Calculated properties

| formula | case | method | remark | in-plane IR intensity per cell (x + y) [km/mol] |
|---|---|---|---|---|
| OH-terminated amorphous SiO$_{2}$ (4.1 OH nm⁻²) | band of the Si-O stretch of OH bonded to Hf and Si (mixed with the bend of OH bonded to Si; one mode per cell) at the reacting site after the step O-H* + HfCl4 → O-HfCl3* + HCl, 1.5 nm² supercell | PBEsol | not checked against measurements; one small patch, and a learned potential made the glass; the product may have lower forms; rough, from few k-points | 160 |